Computed values

Formula  Space group  Case  Functional  Remark  Result  experimental value
ZrVSi$_{2}$O$_{7}$  C2  $\mathrm{Zr_{i}}^{0}$ defect, 33 atoms per supercell  PBEsol+DMFT  -  largest persistent d-electron local moment in the paramagnet 2.933 Bohr magnetons; largest instantaneous d-electron local moment 3.003 Bohr magnetons  -
MgZnLa2Sn2  Immm  -  vdW-DF-C09  -  average volume per atom 26.7 Å^3/atom  -
VFeMo$_{6}$B$_{8}$  Cm  -  HISS  -  DOS within ~0.4 eV of E$_{F}$ 0.302 states/eV per atom; spin polarization P close to the Fermi level -5.10 %; largest local magnetic moment (spin contribution) 3.181 Bohr magnetons  -
LuPdAl  P31m  $\mathrm{Au_{Pd}}$ defect (6-fold site), on 1 of 9 sublattice sites  v2-sregTM  -  DOS within ~0.4 eV of E$_{F}$ 0.598 states/eV per atom  -
GaAl$_{3}$Sb$_{4}$  Cc  $\mathrm{v_{Sb}}^{0}$ defect (site 4 of 4), supercell size: 32 atoms, reference: pure elements  DFT-PBEsol  -  E$_{f}$ 3.18 eV  -
Gd$_{7}$RuI$_{12}$  R$\bar{3}$  -  DFT-PBEsol  -  unit-cell edge length a 15.47 Å; unit-cell parameter c 10.66 Å  -
TaWSe$_{4}$  Pmma  isolated sheet, 1 ML  DFT (LDA)  -  DOS within ~0.2 eV of E$_{F}$ 0.507 states/eV per atom  -
BiInO$_{3}$ (bismuth indate)  Pnma  $\mathrm{Ti_{In}}$ defect, on 1 of 8 sublattice sites  DFT-PBEsol  -  theoretical E$_{gap}$ (HOMO-LUMO) 0.021 eV  -
Rb$_{2}$B$_{2}$Se$_{7}$  P$\bar{1}$  $\mathrm{C_{B}}$ defect, on 1 of 8 sublattice sites  DFT-HSE06  -  substitution energy 3.70 eV  -
Mn$_{2}$Rh$_{3}$Sb  P$\bar{3}$m1  (10$\bar{1}$0)-oriented surface, thickness t = 11.3 Å  DFT-r2SCAN  -  work function 4.19 eV  -
cubic perovskite strontium metasilicate  -  $\mathrm{Mn_{Si}}$ defect, on 1 of 8 sublattice sites  PBEsol+SOC  -  total magnetic moment per cell 2.999 Bohr magnetons; largest local magnetic moment (spin contribution) 2.530 Bohr magnetons; largest orbital moment magnitude on any atom 0.027 Bohr magnetons  -
γ-tellurium dioxide  P2$_{1}$2$_{1}$2$_{1}$  $\mathrm{P_{O}}$ defect (next to 1 Te), on 1 of 16 sublattice sites  DFT-HSE06  doubtful  substitution energy 4.14 eV  -
Rb$_{2}$Sb$_{2}$SSe$_{3}$  P1  $\mathrm{Cs_{Rb}}$ defect (next to 1 S and 5 Se), on 1 of 8 sublattice sites  DFT-HSE06  -  theoretical maximum gap around the Fermi energy 2.245 eV; theoretical E$_{gap}$ (HOMO-LUMO) 2.245 eV  -
Co$_{2}$N (dicobalt nitride)  Pnnm  (100)-oriented surface, thickness t = 4.2 Å  WC  -  spin polarization P close to the Fermi level -60.08 %; largest local magnetic moment (spin contribution) 0.554 Bohr magnetons  -
SrScCuTe$_{3}$  Cmcm  (110)-oriented surface, thickness t = 12.1 Å  DFT-r2SCAN  -  theoretical minimum direct energy gap 1.084 eV  -
ZnSe (zinc selenide)  R$\bar{3}$m  -  GLLB-SC  doubtful  effective mass of electrons 0.22 mₑ  ZnSe (F-43m): electron mass 0.147 m_e (single crystal, polaron mass, two-photon magnetoabsorption)
RhPdNi$_{2}$Ge$_{2}$  P4mm  $\mathrm{v_{Ge}}^{0}$ defect (next to 4 Ni, 1 Pd and 4 Rh), 24 atoms per supercell  r2SCAN+rVV10  -  DOS within ~0.4 eV of E$_{F}$ 0.693 states/eV per atom  -
CoPt$_{3}$Se$_{8}$  R$\bar{3}$m  -  rVV10  -  minimum optical phonon frequency ω$_{min}$ at the Γ point (imaginary modes negative) 77.00 1/cm  -
BaZnO2  Pna21  (110) surface, 9.6 Å film  MS0  -  ionization potential (IP) 2.68 eV  -
MoReS$_{2}$Te$_{2}$  Imm2  (110)-oriented surface, thickness t = 10.0 Å  DFT-r2SCAN  -  electron affinity χ 4.43 eV  -
MgCdZnSe$_{3}$  P6$_{3}$mc  (10$\bar{1}$0)-oriented surface, thickness t = 3.6 Å  DFT-HSE06  -  theoretical bandgap 3.08 eV  -
Hf$_{4}$ZrSe$_{6}$Te$_{4}$  P3m1  $\mathrm{Sb_{Te}}$ defect (site 2 of 4), on 1 of 12 sublattice sites  rVV10  -  substitution energy 1.36 eV  -
Mn$_{3}$Ge  I4/mmm  -  DFT-PBEsol  -  unit-cell edge length a 3.673 Å; unit-cell parameter c 6.980 Å  a = 3.816 Å (D0_22, composition Mn3.4Ge, fct subcell)
La$_{8}$AsP$_{2}$NS$_{3}$  C2/m  -  GAM  -  DOS within ~0.4 eV of E$_{F}$ 1.115 states/eV per atom; enthalpy of mixing ΔH$_{mix}$ from the R$\bar{3}$m end members La$_{8}$P$_{3}$NS$_{3}$ and La$_{8}$As$_{3}$NS$_{3}$ 2.891 meV/atom  -